[GAM] Ba4BiTeO in P2_1/m, neutral missing Bi atom, relative to the pure elements, supercell of 28 atoms (remark: doubtful: it includes the strain energy of another functional's geometry): defect formation energy = 2.23 eV
[r2SCAN meta-GGA] Ba2Rh in P-3m1, neutral C interstitial, 36-atom supercell, Ba-rich conditions: defect formation energy = 0.13 eV